DFT results

According to r²SCAN, LiNiGe2O6 [C222] has a magnetization M of 0.00 μ_B/atom.
At the PBE+U level, Mn2ZnO3 [Immm, orthorhombic] shows a magnetization M of 0.00 μ_B/atom.
At the r²SCAN level, Na2Cr3BiO8 [R-3m, rhombohedral] shows a magnetization M of 0.00 μ_B/atom.
At the PBE level, Y2CoNi2P5 [Ibam, orthorhombic] shows a magnetization M of 0.00 μ_B/atom.
At the HSE06 level, Bi2FeScO6 [P4/mmm] shows a magnetization M of 0.28 μ_B/atom.
At the HSE06 level, Pd2MnNiO4 [C2/m] shows a magnetization M of 0.64 μ_B/atom.
According to r²SCAN, HCrO2 [Cmcm, orthorhombic] has a magnetization M of 0.75 μ_B/atom.
At the PBE+D3(BJ) level, V2SSe3 [P3m1, trigonal] (constrained to the W2SSe3 lattice) shows a magnetization M of 0.29 μ_B/atom.
At the r²SCAN level, K2Co2Ta4O13 [C2/m, monoclinic] shows a magnetization M of 0.29 μ_B/atom.
At the r²SCAN level, Ru2AlO4 [Fd-3m] shows a magnetization M of 0.14 μ_B/atom.
At the PBEsol level, TaMnGe4 [C2/m] (+1.2% uniaxial strain along [010]) shows a magnetization M of 0.19 μ_B/atom.
At the LDA level, TaCoNiSi2 [I-4m2, tetragonal] (constrained to the HfCoNiSi2 lattice) shows a magnetization M of 0.12 μ_B/atom.